HSE06 on r2SCAN geometries predicts that an O atom (bonded to 2 In and 1 Zn; to 1 In and 2 Zn without the defect; 3.42 Å from the defect) at interstitial H (charge -1; as a hydroxyl; nearest metals Zn at 2.6 Å, In at 2.6 Å, Zn at 3.0 Å, In at 3.0 Å and In at 3.2 Å) in amorphous indium gallium zinc oxide with an atomic ratio of In:Ga:Zn = 5:1:3 (remark: such values missed their lab check; a learned potential made the glass; it may ionize in a larger cell; metals trap two of the electrons, and in HSE06 such forms are almost never as stable as charge +1; includes a lasting rearrangement of the glass) has a ¹⁷O quadrupolar coupling constant C_Q of 4.39 MHz.
r2SCAN with a full core hole gives an O atom (neighbours In at 2.11 Å (which has 5 O), In at 2.14 Å (6 O), In at 2.17 Å (5 O), In at 2.23 Å (5 O)) in low-density a-InGaZnO₄ (ρ = 4.75 g/cm³) (defect-free quenched model 3 in its rearranged, lower-energy state, convolved with a 1 eV broadening function, energy axis calibrated on the observed ZnO peak) (remark: not checked against measurements; a learned potential made the glass) a X-ray absorption cross-section σ at O K-edge peak 1 of 2 of 0.91 Mb and an O K-edge absorption cross section at the 2nd of 2 peaks of 0.88 Mb.
r2SCAN meta-GGA gives wurtzite Al₀.₇₅Sc₀.₂₅N with 8.33% B on the cation sublattice (uniform switching path through layered-hexagonal, (0001) film, ε_biax = -2%, one quasirandom Al₃₂Sc₁₂B₄N₄₈ cell) (remark: the same calculation in r2SCAN+rVV10 missed its lab check; real films switch at far lower fields) a forward-switching intrinsic E_c, from the steepest gradient of the energy–polarization path of 29.1 MV/cm and an intrinsic coercive field for backward switching, from the steepest slope of the energy path of 26.4 MV/cm.
PBE0-D3(BJ) gives the gas-phase reaction TiCl3(O2CH) → TiHCl3 + CO2 (remark: not checked against measurements) an enthalpy of activation, ΔH‡, at T = 298 K for one step of 147.1 kJ mol⁻¹ and an activation entropy ΔS‡ at T = 298 K and p = 1 bar for a single step of -1 J/(mol K).
optB88-vdW//r2SCAN+rVV10 predicts that the reaction Ru(dmbd)(CO)2* + H2 → Ru(dmbd)(CO)2(H2) (which leaves the surface) on a-HfO₂ substrate with 6.7 OH per nm² after the Ru(DMBD)(CO)₃ precursor has reacted to give surface-bound Ru(DMBD)(CO)₂ and free CO (A = 1.19 nm² per cell) (remark: not checked against measurements; one patch of a glass that a learned potential made; the precursor's own reaction is doubtful; the reference surface relaxed to a lower form) has a ΔE_r for forming the adsorbed products from the non-interacting reactants of -0.11 eV, a reaction energy to the fully separated products, referenced to the separated reactants of 1.00 eV and a gaseous product desorption energy of 1.10 eV.
r2SCAN+rVV10 predicts that single Cu atom on freestanding 1H-MoS₂ monolayer with an S divacancy formed by removing the top and bottom S atoms of one column (remark: this method missed its lab check) has a binding energy at the most stable site, relative to the free atom (positive = bound) of 3.13 eV, an energy of the transition state for crossing the sheet, with the free atom as zero of -0.13 eV, an energy relative to bulk Cu at its deepest site of 1.01 eV, a ΔE_TS for passing through the sheet (ref. bulk Cu) of 4.00 eV, an energy change from an adatom on the pristine sheet to the most stable site of -1.35 eV and a transition-state energy for passing through the sheet, relative to an adatom on the pristine sheet of 1.65 eV.
HSE06 hybrid DFT predicts that Re on Sn's site in rutile SnO2 (space group P42/mnm) (with the pure elements as reservoirs) (remark: a hybrid suits this metal reservoir poorly; not checked against measurements) has a formation energy with the Fermi level at midgap of -0.25 eV, a stable charge state q at midgap E_F of 2 e, a ΔE_f(q = +3) with the Fermi energy at the VBM of -3.44 eV, a ΔE_f(q = +2) with the Fermi energy at the VBM of -3.12 eV, a ΔE_f(q = +1) with the Fermi energy at the VBM of -1.35 eV and a ΔE_f(q = 0) with the Fermi energy at the VBM of 1.12 eV.
RPBE//rev-vdW-DF2 predicts that SiCl₃ on the Si/Ti-terminated C54 TiSi₂(131) surface (a < b < c setting) (remark: the same calculation in rev-vdW-DF2 missed its lab check; some starts fell apart, so it may be short-lived) has a formation energy relative to HCl(g), SiH₄(g) and H₂(g) of -3.12 eV.
r2SCAN+rVV10 predicts that the reaction O-H* + InMe3 → O-InMe2* + CH4 (first ligand exchange) on amorphous SiO2 with 4.1 OH per nm² (1.45 nm² cell) (remark: one patch of a glass that a learned potential made) has a slab HOMO energy vs. vacuum before reaction of -8.14 eV, a lowest unoccupied eigenvalue of the slab prior to the step (E_vac = 0) of -1.94 eV and a Δμ_z per cell at the TS relative to the surface before reaction (z along the outward normal) of 0.08 e Å.
r2SCAN ΔSCF on r2SCAN+rVV10 geometries gives a surface N atom (bonded to 4 Ga; 2.6 Å below the surface's top heavy atom; one of 5 alike) of F-covered GaN(0001) (3 F per 4 topmost Ga) (remark: its lab check passed, but had no case like this; the slab has an unscreened polarization field; the slab's own field lowers the top's lines by roughly 0.2 eV against the substrate's) a N 1s binding energy shift relative to the substrate peak of -0.34 eV and a N 1s BE shift from the substrate line (initial-state part only) of -0.54 eV.
rev-vdW-DF2 predicts that an adlayer of CH3O on Al/Sc-terminated Al3Sc(111) (1.16 nm² cell) has a work function at a coverage of 0.9 per nm² of 3.98 eV, an average Bader charge per adsorbate at a coverage of 0.9 nm⁻² of -0.96 e, a work function at a coverage of 3.4 per nm² of 2.90 eV, an average Bader charge per adsorbate at a coverage of 3.4 nm⁻² of -0.98 e, a work function at a coverage of 5.2 per nm² of 2.72 eV and an average Bader charge per adsorbate at a coverage of 5.2 nm⁻² of -0.92 e.
HSE06 ΔSCF on r2SCAN+rVV10 geometries gives an S atom (in SH; bonded to H, and to Al of the surface) of reacted H2S (split into SH (on Al) and H (on N)) on bare AlN(10-10) (coverage 1.08 per nm²) (remark: not checked against measurements; other products may be lower) a S 2p3/2 core-level shift with respect to S bound to 2 H atoms in gaseous H₂S of -3.55 eV.
RPBE ΔSCF on r2SCAN+rVV10 geometries gives a C atom (in CO; bonded to O, and to 3 Mo of the surface) of reacted tricarbonyl(2,3-dimethylbutadiene)ruthenium (split into C8H10O2Ru (on Mo and O) and CO (on Mo)) on O(2×1)/Mo(110) with threefold-hollow adsorption at θ_O = 0.5 (coverage = 0.89/nm2) (remark: its lab check passed, but had no case like this; other products may be lower) a C 1s core-electron binding energy (CEBE) from E_F on a scale anchored to one measured line of 285.20 eV.
ωB97M-V//r2SCAN+rVV10 gives hexafluoroacetylacetone (enol) adsorbed on chlorinated rutile TiO2(110), with 2.6 terminal Cl and 2.6 bridging Cl per nm² (coverage 0.87 per nm², intact) (remark: not checked against measurements; depends on the slab's thickness) an adsorption energy, negative when adsorption is favourable of -1.30 eV.
RPBE//rev-vdW-DF2 predicts that adsorbed CN on Si-terminated PtSi(011), with lattice axes ordered b < a < c (in-plane cell area 1.58 nm²) (remark: not checked against measurements; the surface itself rearranges; lies above a mixture of thinner and denser layers in rev-vdW-DF2) has an average formation energy ΔE_form per adsorbed species at 7.6 adsorbates/nm², with gaseous CH₄, NH₃ and H₂ as references of 3.21 eV.
B2GP-PLYP-D3(BJ)//ωB97X-D3(BJ) predicts that the gas-phase dissociative electron attachment e⁻ + Hguan → (CH3)2NC(NH)NCH(CH3)2⁻ + iPr (parent molecule: N,N'-diisopropyl-N'',N''-dimethylguanidine) (remark: not checked against measurements) has a thermochemical onset at 0 K of 1.21 eV.
HSE06 on r2SCAN+rVV10 geometries gives brookite TiO₂ with 4 Ti replaced by Ce in a cell of 8 formula units (single quasirandom configuration, fully relaxed at zero pressure) (remark: the same calculation in r2SCAN+rVV10 missed its lab check; the rutile cell is partly reconstructed; the brookite cell is partly reconstructed; these methods wrongly put other TiO2 phases below rutile; the brookite cell's phonons weren't tested) an energy relative to rutile of -115.1 meV per formula unit.
HSE06 on r2SCAN geometries gives a Zn atom (bonded to 4 O; 3.46 Å from the defect) at an O vacancy holding one H (charge +1; as H on metal; the missing O was bonded to 2 Ga and 1 Zn; nearest metals Ga at 1.9 Å, Ga at 2.0 Å, Ga at 3.2 Å, Ga at 3.3 Å and Zn at 3.5 Å) in a-GaZnO (Ga:Zn = 5:1) (remark: such values missed their lab check; a learned potential made the glass) a nuclear quadrupole coupling constant C_Q of ⁶⁷Zn of 40.3 MHz.
a mean-field microkinetic model on rev-vdW-DF2 (worse than guessing on published processes) predicts that thermal ALD of Ir on Ir(111) using IrCl(CO)₃ and Si₂H₆ (doses: 10 Pa for 2 s then 100 Pa for 10 s, with 5 s purges) (remark: this model missed its lab check; the model has no sink for the precursor's carbon, so any that stays limits growth; some by-products' volatility is assumed; by-products leave only because the model's crowding weakens their binding; self-limited growth, with solid Ir3Si4 favoured) has a net Ir deposition per ALD cycle at 100 °C of 2.9 atoms/nm².
ωB97M-V//ωB97X-D3(BJ) predicts that CF₂BrCFBr⁺ formation from gaseous CF₂BrCF₂Br⁺ by neutral loss of F (parent molecule: 1,2-dibromotetrafluoroethane) (remark: not checked against measurements) has a dissociation energy D_0 of 2.81 eV.
ωB97M-V//ωB97X-D3(BJ) predicts that electron-impact ion-pair formation from gas-phase RuBr₂(CO)₄ giving RuBr(CO)₄⁺ and Br⁻ (remark: not checked against measurements) has a thermochemical onset at 0 K of 6.93 eV.
ωB97M-V//ωB97X-D3(BJ) gives the gas-phase ion-pair formation e⁻ + CFBrI → CFI⁺ + Br⁻ + e⁻ (remark: not checked against measurements) a thermochemical onset at 0 K of 8.06 eV.
ωB97M-V//ωB97X-D3(BJ) gives the gas-phase dissociation Mo(iPrCp)2H⁺ (rearranged) → Mo(iPrCp)H + iPrCp⁺ (rearranged) (remark: not checked against measurements; a ground state's spin is unsure) a dissociation energy D_0 of 6.26 eV.
r2SCAN + spin-orbit coupling gives lacunar spinel GaNb₄S₈ (r2SCAN-relaxed structure) a Fermi velocity averaged over the Fermi surface of 1.67 ×10⁵ m/s.
DFT (PBEsol) predicts that wurtzite GaN with 50% Sc on the cation sublattice (film orientation (0001), 0% biaxial strain, Ga₂₄Sc₂₄N₄₈ simulation cell, one quasi-random structure) (remark: not checked against measurements) has a lattice constant a of 3.380 angstrom and a cell length c of 5.090 angstrom.
transition-state theory on optB88-vdW//r2SCAN+rVV10 predicts that the reaction RuO4 → RuO4* (between the inhibitors) at a full inhibitor layer of acetylacetone (enol) (bound by Hacac → C5H7O2* + ½ H2; 3.4 per nm²) on clean TiN(100) surface (10 Pa gas pressure, 1.78 nm² cell) (remark: not checked against measurements; each molecule is taken to wait as the bound ion; from a constrained structure, not a true saddle; the top may be a constrained point on the way into the layer; with estimated vibrations) has a log10 of the reactive uptake coefficient at 250 °C of -0.2.
r2SCAN meta-GGA predicts that near-interface regular Si–O bond, a-La₂O₃ on a-SiO₂ (2.7 Å into the amorphous SiO2 from interface 1, total charge 0, reaction: Si-O + a free H atom → Si• + H-O) (remark: one path at one site in one model; an end point may not be fully relaxed; may include a change elsewhere in the stack; more than one step, with one saddle converged; not checked against measurements) has an energy of the transition state relative to the final state of 0.31 eV.
ωB97M-V//ωB97X-D3(BJ) gives the MoF₄ + S⁺ dissociation channel of the isolated, rearranged MoSF₄⁺ ion (remark: not checked against measurements; unsure, as CCSD(T) disagrees) a dissociation energy D_0 of 2.99 eV.
r2SCAN + Landauer transport predicts that Co impurity at the hcp Ru (101̄3)[12̄10] symmetric tilt GB (solute in place of Ru, solute density per area 2.25 nm⁻²) (remark: this method missed its lab check on pure metals' clean boundaries; the functionals differ widely on the added resistance; what a magnetic solute adds depends strongly on the functional; the functionals differ on the solute's moment; may not be converged) has a RA_doped − RA_clean of 0.039 fΩ m², an ASR (area-specific resistance) of 0.357 fΩ m², a mean reflection coefficient for electrons of 38.6 % and a G/A (Landauer) of 1.080 ×10¹⁵ S/m².
RPBE predicts that HCHO adsorbed on bare CoSi2(111), ending in a Si-Co-Si trilayer (coverage 0.91 per nm², intact) (remark: not checked against measurements) has an adsorption energy, negative when adsorption is favourable of -0.64 eV.
DD-PBE0 predicts that F_O in amorphous In-Ga-Zn-O (In:Ga:Zn = 5:1:6) (mean across sites) (remark: a learned potential made the glass; not checked against measurements) has a reaction energy E_r for occupying the vacant O site from ½F₂ (charge state going from 0 to +1, electron chemical potential at the CBM, negative if downhill) of -3.99 eV.
r2SCAN meta-GGA predicts that SiGe (F-43m) at a substitutional Al doping level of 3.7×10²⁰ cm⁻³ (Si-site dopant fraction x = 1.56%) (non-SOC calculation, ordered alloy host at its undoped r2SCAN lattice constants, periodic neutral impurity array) (remark: not checked against measurements) has a band velocity at E_F normalised to the undoped value after correction for band folding by the dopant array of 0.98, an unfolded spectral weight at the Fermi wave vector k_F of 94 %, an Al character of the band at the Fermi surface of 1.6 % and a host band weight on the substitution site before doping (at the Fermi surface) of 0.6 %.